| Formula | Symmetry | Case | Functional | Bulk modulus [GPa] |
|---|---|---|---|---|
| NbHf₃N | Pm3̄m, No. 221 | - | PBEsol | 176 |
| Ga₂STe₂ | Imm2, No. 44 | - | PBEsol | 27 |
| CsPbCO3F | P-6m2 | - | PBEsol | 49 |
| ZnCd₂MgS₄ | P4̄2m, No. 111 | - | PET-MAD-S 1.6 (machine-learned potential) | 64 |
| AlNi₁₂Sb₃ | P4/mmm, No. 123 | cell parameters taken from Ni₁₂AlAs₃ | PBEsol | 296 |
| Ga₂Li₂Se₃Te | C2, No. 5 | - | SevenNet-0 (machine-learned potential) | 30 |
| Zr2SnB | R-3m | - | MACE-MPA-0 (machine-learned potential) | 70 |
| Sc₂MgTe₄ | Ama2, No. 40 | - | MACE-MPA-0 (machine-learned potential) | 7 |
| Zn₃BeTe₄ | I4̄2m, No. 121 | - | PET-OMAD-S+D3(BJ) (machine-learned potential) | 57 |
| Pd₂Co₃Ge₃ | P3m1, No. 156 | - | MACE-MPA-0 (machine-learned potential) | 125 |
| Rh4AgCu | Amm2 | on the lattice of Co4AgCu | PBEsol | 499 |
| CoYGe₂ | Cmcm, No. 63 | - | HSE06 | 117 |
| CoRh₂Nb | P4/mmm, No. 123 | - | HSE06 | 277 |
| Ni₃RuY₄ | I4/mmm, No. 139 | 50% unlike-species pairs, I4/mmm ordering | SevenNet-l3i5 (machine-learned potential) | 86 |
| Cu₃AgPd | C2/c, No. 15 | - | EAM (force field) | 132 |
| GeCO₄ | I4̄, No. 82 | - | PBEsol | 61 |